DFT results

clean C54-TiSi₂(001), surface Ti atom (bonded to H and 8 Si, and to Si of the adsorbate; level with the adsorbate-free surface's top heavy atom) beside intact adsorbed trisilylamine, adsorbed at a surface density of 0.64 × 10¹⁴ per cm² by r2SCAN on r2SCAN+rVV10 geometries (remark: the thin slab distorts; the surface is metastable, as it has a lower form; at best metastable, as a reacted form is lower; a bond of the surface opens) → Ti Bader charge (ground state) 1.29 e, final-state Bader charge of Ti, including the core-hole charge 0.88 e
clean (100) surface of TiN, surface Ti atom (bonded to 5 N, and to O of the adsorbate; 0.1 Å below the adsorbate-free surface's top heavy atom; one of 4 alike) beside intact adsorbed W(CO)6, adsorbed at a surface density of 0.86 × 10¹⁴ per cm² by r2SCAN on r2SCAN+rVV10 geometries → Ti Bader charge (ground state) 1.87 e, final-state Bader charge of Ti, including the core-hole charge 1.50 e, range (max − min) of Ti 2p3/2 shifts over like atoms in the initial-state approximation 0.07 eV
clean anatase TiO₂(101) surface, surface Ti atom (bonded to 5 O, and to O of the adsorbate; 0.7 Å below the adsorbate-free surface's top heavy atom) beside the adsorbed product of the step MoO2Cl2 → MoO2Cl* + Cl*, adsorbed at a surface density of 0.86 × 10¹⁴ per cm² by r2SCAN on r2SCAN+rVV10 geometries (remark: the product may have lower forms) → Ti Bader charge (ground state) 2.31 e, final-state Bader charge of Ti, including the core-hole charge 2.11 e
titanium in place of an tantalum atom in amorphous Ta₅₀Si₂₀N₃₀, arithmetic mean over sites by r2SCAN meta-GGA (remark: a learned potential made the glass) → atoms-in-molecules (AIM) charge on Ti 1.41 e, volume of the Bader basin of Ti 10.2 Å³, magnetic moment of Ti 0.0 Bohr magnetons, separation of the titanium atom from its closest neighbor 2.06 Å